LAK on r2SCAN geometries run on low-density non-crystalline InGaZnO4 (mass density 4.75 g/cm³), Ga atom (bonded to 4 O; 3.99 Å from the defect) at interstitial H (charge -1; as H on metal; nearest metals Zn at 1.6 Å, Zn at 1.7 Å, Ga at 3.7 Å, In at 3.8 Å and Zn at 3.9 Å) (remark: such values missed their lab check; a learned potential made the glass; usually not the lowest form at this charge; includes a lasting rearrangement of the glass) finished: C_Q(⁷¹Ga) = 30.4 MHz